{"compound": "Pd1 Pt1 Sr1(011) surface", "space_group": "Imma, no. 74", "system": "a half-occupied layer of Pd termination above Sr", "method": "r2SCAN meta-GGA", "change in distance of the outermost Pd atoms from the slab midplane on relaxation [Å]": -0.12}
{"compound": "wurtzite beryllium telluride", "system": "F substituting for Te, Δμ at the growth limit of lowest defect ΔHf", "method": "r2SCAN with HSE06 band edges", "energy of formation for net charge +1 with the electron chemical potential at the VBM [eV]": 1.65, "energy of formation for net charge 0 with the electron chemical potential at the VBM [eV]": 3.44, "energy of formation for net charge -1 with the electron chemical potential at the VBM [eV]": 5.28}
{"compound": "silver metasilicate (Ag2SiO3)", "space_group": "P2_12_12_1, no. 19", "system": "Ag self-interstitial", "method": "r2SCAN with HSE06 band edges", "charge-state transition level (+/0) referenced to the VBM [eV]": 1.93, "charge-state transition level (+/0) under the CBM [eV]": 0.09}
{"compound": "BaSi2-type barium digermanide", "system": "H interstitial defect", "method": "r2SCAN with HSE06 band edges", "0–0 transition energy for electron capture starting from charge state 0 [eV]": 0.68, "Franck–Condon relaxation energy on electron trapping by the 0 charge state [eV]": 0.61}
{"compound": "ZnS", "space_group": "F-43m", "system": "Sn migration by the vacancy mechanism, zinc-blende, on Zn's site, paired with a vacancy of Zn, charge 0", "method": "HSE06 hybrid DFT", "three-dimensional migration energy [eV]": 1.35, "maximum saddle-point energy of jumps in which the solute moves [eV]": 1.24}
{"compound": "Bi2 F2 O9 Rb2 Se3", "space_group": "Cm, no. 8", "system": "O on the F site", "method": "r2SCAN with HSE06 band edges", "remark": "further charges may be stable", "unpaired-spin count for q = 0": 1, "unpaired-spin count for q = -1": 0.00}
{"compound": "IrSb2", "space_group": "P21/c", "system": "self-trapped hole", "method": "r2SCAN meta-GGA", "remark": "no self-trapped carrier was found", "energy gain upon self-trapping [eV]": 0.00}
{"compound": "Al3 In1 N4(001) surface", "space_group": "Cm, no. 8", "system": "Al termination above N and N", "method": "r2SCAN meta-GGA", "work function φ [eV]": 5.16}
{"compound": "MoN", "space_group": "P63/mmc", "system": "dilute Te solute", "method": "r2SCAN meta-GGA", "remark": "it replaces Mo; with a chemical potential of 0.0 eV for the replaced atom", "enthalpy of solution from the pure element [eV]": 5.89}
{"compound": "KIO4", "space_group": "I41/a", "system": "K vacancy", "method": "HSE06 hybrid DFT", "remark": "further charges may be stable", "charge-state transition level (0/−) referenced to the VBM [eV]": 1.36, "charge-state transition level (0/−) under the CBM [eV]": 3.08}
{"compound": "Ca2 Li4 Mg1 N6 Si2", "space_group": "C2/m, no. 12", "system": "N monovacancy, Wyckoff position 8j (0.18, 0.14, 0.25)", "method": "r2SCAN with HSE06 band edges", "remark": "further charges may be stable", "PL band width W(300 K) for electron capture by the +2 state [eV]": 0.64}
{"compound": "β-silicon nitride", "space_group": "P6_3/m, no. 176", "system": "complex formed by Ge substituting for Si and Si on the N site", "method": "HSE06 hybrid DFT", "remark": "Ge_Si–Si_N can rearrange into a lower defect", "net spin moment at charge +3 [μ_B]": 0, "net spin moment at charge +2 [μ_B]": 1, "net spin moment at charge -1 [μ_B]": 0}